DFT results

According to r²SCAN, the (0001) surface of BaYPd2As2 (P-3m1) (ending in half a plane of Ba over PdAs) has an electron work function of 1.4 eV.
At the r²SCAN level, A15 Mo<sub>3</sub>Al(100) surface (Pm-3n) (outermost layer a half-occupied layer of Mo, subsurface Mo<sub>2</sub>Al) shows an electron work function of 4.3 eV.
At the r²SCAN level, the (311) surface of TiCr2 (Fd-3m) (ending in Cr over Ti) shows an electron work function of 4.0 eV.
According to r²SCAN, tetragonal LaRh<sub>2</sub>Ga<sub>2</sub>(112) surface (P4/nmm) (outermost layer RhGa, subsurface La<sub>2</sub>Rh<sub>2</sub>Ga<sub>2</sub>) has an electron work function of 3.9 eV.